With harmonic transition-state theory on rev-vdW-DF2, we obtain for the Cl-loss step CH3Cl* → CH3* + Cl* on the ScSi(010) slab (Sc/Si-terminated, bulk cell edges c < a < b) (remark: this method missed its lab check on barriers) a common logarithm of the reaction probability per molecule striking the surface from the gas at 300 °C of 0.0.